Simulation summary

## hexagonal La2O3(0001) surface with a hydroxyl density of 10.0 OH/nm², tetrakis(dimethylamido)hafnium adsorbed on a full inhibitor layer of aniline (bound by aniline + OH* → C6H6N* + H2O; 3.3 per nm²), 1.20 nm² periodic slab, gas held at 10 Pa
transition-state theory on r²SCAN+rVV10 results
remark: not checked against measurements; the slab has a lower form; the surface has many forms, and lower ones may exist; with estimated vibrations
log10(θ) at adsorption-desorption equilibrium for the intact molecule, 250 °C, reactions ignored: -8.5

## SiOCH model surface of methylated a-SiO2 (2.8 Si-CH3/nm², 1.4 OH/nm²), bis(1-dimethylamino-2-propoxo)copper adsorbed on a full inhibitor layer of (dimethylamino)trimethylsilane (bound by SiMe3(NMe2) + H* → SiC3H9* + C2H7N; 0.7 per nm²), 1.45 nm² periodic slab, gas held at 10 Pa
transition-state theory on rev-vdW-DF2//r²SCAN+rVV10 results
remark: not checked against measurements; one patch of a glass that a learned potential made; the slab may have a lower form; with estimated vibrations
log10(θ) at adsorption-desorption equilibrium for the intact molecule, 250 °C, reactions ignored: -8.4

## pristine (100) surface of TiN, Mo(CO)6 adsorbed on a full inhibitor layer of butylphosphonic acid (bound by BuPO3H2 → PC4H10O3* + ½ H2; 5.6 per nm²), 1.78 nm² periodic slab, gas held at 10 Pa
transition-state theory on rev-vdW-DF2//r²SCAN+rVV10 results
remark: not checked against measurements; with estimated vibrations
log10(θ) at adsorption-desorption equilibrium for the intact molecule, 250 °C, reactions ignored: -11.1

## a-HfO2 with a surface OH coverage of 6.7 per nm², HfCl4 adsorbed on a full inhibitor layer of benzoic acid (bound by PhCOOH + OH* → C7H5O2* + H2O; 5.0 per nm²), 1.19 nm² periodic slab, gas held at 10 Pa
transition-state theory on HSE06-D3(BJ)//r²SCAN+rVV10 results
remark: not checked against measurements; one patch of a glass that a learned potential made; with estimated vibrations
log10(θ) at adsorption-desorption equilibrium for the intact molecule, 250 °C, reactions ignored: -8.3

## bare Pt(111) surface, H2O adsorbed on a full inhibitor layer of butylphosphonic acid (bound by BuPO3H2 → PC4H10O3* + ½ H2; 4.8 per nm²), 1.67 nm² periodic slab, gas held at 10 Pa
transition-state theory on r²SCAN+rVV10 results
remark: this method missed its lab check on layers' densities and losses
log10(θ) at adsorption-desorption equilibrium for the intact molecule, 250 °C, reactions ignored: -8.2

## bare Mo(110) surface, MoO2Cl2 adsorbed on a full inhibitor layer of CF3C2H4SH (bound by CF3C2H4SH → C3H4SF3* + ½ H2; 5.9 per nm²), less one molecule per cell,, 1.54 nm² periodic slab, gas held at 10 Pa
transition-state theory on rev-vdW-DF2//r²SCAN+rVV10 results
remark: not checked against measurements; it binds more strongly between the inhibitors; the reference layer relaxed to a lower form; with estimated vibrations
log10(θ) at adsorption-desorption equilibrium for the intact molecule, 400 °C, reactions ignored: -11.0

## hydroxylated m-ZrO2(-111) with 4.5 bridging OH/nm², tetrakis(dimethylamido)zirconium adsorbed on a full inhibitor layer of acetylacetone (enol) (bound by Hacac + OH* → C5H7O2* + H2O; 3.0 per nm²), 1.33 nm² periodic slab, gas held at 10 Pa
transition-state theory on rev-vdW-DF2//r²SCAN+rVV10 results
remark: not checked against measurements; with estimated vibrations
log10(θ) at adsorption-desorption equilibrium for the intact molecule, 250 °C, reactions ignored: -10.6

## bare W(110) surface, bis(cyclopentadienyl)dihydridomolybdenum adsorbed on a full inhibitor layer of butanethiol (bound by BuSH → C4H9S* + ½ H2; 6.1 per nm²), less one molecule per cell,, 1.48 nm² periodic slab, gas held at 10 Pa
transition-state theory on r²SCAN+rVV10 results
remark: not checked against measurements; the reference layer relaxed to a lower form; with estimated vibrations
log10(θ) at adsorption-desorption equilibrium for the intact molecule, 250 °C, reactions ignored: -8.4

## a-Al2O3 with a surface OH coverage of 7.2 per nm², bis(2,4-dimethylpentadienyl)ruthenium adsorbed, 2.22 nm² periodic slab, gas held at 10 Pa
transition-state theory on r²SCAN+rVV10 results
remark: not checked against measurements; one patch of a glass that a learned potential made; the slab has a lower form
log10(θ) at adsorption-desorption equilibrium for the intact molecule, 250 °C, reactions ignored: -3.7

## bare Cu(110) surface, MoO2Cl2 adsorbed on a full inhibitor layer of (dimethylamino)trimethylsilane (bound by SiMe3(NMe2) → SiC5H14N* + ½ H2; 1.9 per nm²), less one molecule per cell,, 1.08 nm² periodic slab, gas held at 10 Pa
transition-state theory on r²SCAN+rVV10 results
remark: not checked against measurements; with estimated vibrations
log10(θ) at adsorption-desorption equilibrium for the intact molecule, 400 °C, reactions ignored: 0.0

## bare Ta(110) surface, bis(ethylcyclopentadienyl)ruthenium adsorbed, 1.23 nm² periodic slab, gas held at 10 Pa
transition-state theory on optB88-vdW//r²SCAN+rVV10 results
remark: not checked against measurements; the adsorbed molecule has a nearly broken bond
log10(θ) at adsorption-desorption equilibrium for the intact molecule, 250 °C, reactions ignored: 0.0

## non-crystalline Si3N4 with 4.3 surface NH2 and 4.3 surface NH per square nanometer, (cyclopentadienyl)tris(dimethylamido)hafnium adsorbed on a full inhibitor layer of octylphosphonic acid (bound by OctPO3H2 + NH2* → PC8H18O3* + NH3; 4.3 per nm²), less one molecule per cell,, 1.16 nm² periodic slab, gas held at 10 Pa
transition-state theory on rev-vdW-DF2//r²SCAN+rVV10 results
remark: not checked against measurements; one patch of a glass that a learned potential made; the reference layer relaxed to a lower form; the slab has a lower form; with estimated vibrations
log10(θ) at adsorption-desorption equilibrium for the intact molecule, 250 °C, reactions ignored: -10.1

## amorphous MoO3 with an OH density of 4.1 nm⁻², as a model of native Mo oxide, tricarbonyl(trimethylenemethane)ruthenium adsorbed on a full inhibitor layer of butanethiol (bound by BuSH + OH* → C4H9S* + H2O; 4.1 per nm²), less one molecule per cell,, 1.46 nm² periodic slab, gas held at 10 Pa
transition-state theory on optB88-vdW//r²SCAN+rVV10 results
remark: not checked against measurements; one patch of a glass that a learned potential made; with estimated vibrations
log10(θ) at adsorption-desorption equilibrium for the intact molecule, 250 °C, reactions ignored: -4.3

## bare Ir(111) surface, bis(ethylcyclopentadienyl)ruthenium adsorbed on a full inhibitor layer of aniline (bound by aniline → aniline*; 1.3 per nm²), 1.59 nm² periodic slab, gas held at 10 Pa
transition-state theory on rev-vdW-DF2//r²SCAN+rVV10 results
remark: not checked against measurements; with estimated vibrations
log10(θ) at adsorption-desorption equilibrium for the intact molecule, 250 °C, reactions ignored: -4.4

## hydroxylated (0001) surface of wurtzite ZnO with 5.6 bridging OH groups per nm², HfCl4 adsorbed on a full inhibitor layer of butanethiol (bound by BuSH + OH* → C4H9S* + H2O; 5.5 per nm²), less one molecule per cell,, 1.44 nm² periodic slab, gas held at 10 Pa
transition-state theory on optB88-vdW//r²SCAN+rVV10 results
remark: not checked against measurements; the polar slab has an unscreened field; with estimated vibrations
log10(θ) at adsorption-desorption equilibrium for the intact molecule, 250 °C, reactions ignored: -8.1

## NH2/H-terminated Si(100)-(2×1) (one of each per dimer, all NH2 on the same side of the dimer row), bis(ethylcyclopentadienyl)ruthenium adsorbed on a full inhibitor layer of butanethiol (bound by BuSH + NH2* → C4H9S* + NH3; 3.4 per nm²), less one molecule per cell,, 1.18 nm² periodic slab, gas held at 10 Pa
transition-state theory on r²SCAN+rVV10 results
remark: not checked against measurements; crowded by its periodic images; with estimated vibrations
log10(θ) at adsorption-desorption equilibrium for the intact molecule, 250 °C, reactions ignored: -4.7

## pristine (110) surface of RuO2, tetrakis(dimethylamido)hafnium adsorbed, 1.18 nm² periodic slab, gas held at 10 Pa
transition-state theory on rev-vdW-DF2//r²SCAN+rVV10 results
remark: this method missed its lab check on desorption; its electronic state is in doubt; r2SCAN+rVV10's magnetism here may be an artefact
log10(θ) at adsorption-desorption equilibrium for the intact molecule, 250 °C, reactions ignored: 0.0

## bare Co(0001) surface, MoCl5 adsorbed on a full inhibitor layer of butylphosphonic acid (bound by BuPO3H2 → PC4H10O3* + ½ H2; 5.4 per nm²), 1.47 nm² periodic slab, gas held at 10 Pa
transition-state theory on optB88-vdW//r²SCAN+rVV10 results
remark: not checked against measurements; the adsorbed precursor is ionized, so this holds only at about one per cell; with estimated vibrations
log10(θ) at adsorption-desorption equilibrium for the intact molecule, 400 °C, reactions ignored: -6.3

## H-passivated 4H-SiC(0001) with one H atom per top-layer Si, methoxo(methyl)bis(methylcyclopentadienyl)hafnium adsorbed, 0.98 nm² periodic slab, gas held at 10 Pa
transition-state theory on r²SCAN+rVV10 results
remark: not checked against measurements; on the hexagonally stacked one of this polytype's two terraces
log10(θ) at adsorption-desorption equilibrium for the intact molecule, 250 °C, reactions ignored: -9.1

## a-TiO2 slab with 4.1 OH per nm² following Mo(C6H6)2 → Mo(C6H6)(ads) + C6H6(g), H2 adsorbed, 1.46 nm² periodic slab, gas held at 10 Pa
transition-state theory on HSE06-D3(BJ)//r²SCAN+rVV10 results
remark: not checked against measurements; one patch of a glass that a learned potential made; the precursor's own reaction is doubtful
log10(θ) at adsorption-desorption equilibrium for the intact molecule, 250 °C, reactions ignored: -8.4

## non-crystalline Ta2O5 (OH coverage 4.7 nm⁻²) carrying the Ru(chd)(CO)2* fragment of Ru(chd)(CO)3 → Ru(chd)(CO)2* + CO, H2 adsorbed, 1.27 nm² periodic slab, gas held at 10 Pa
transition-state theory on optB88-vdW//r²SCAN+rVV10 results
remark: not checked against measurements; one patch of a glass that a learned potential made; the precursor's own reaction is doubtful; the slab has a lower form
log10(θ) at adsorption-desorption equilibrium for the intact molecule, 250 °C, reactions ignored: -7.3